hybrid DFT (HSE06) gives Ba8Ge7SiO24 in P1 a magnetization M of 0.00 Bohr magnetons per atom.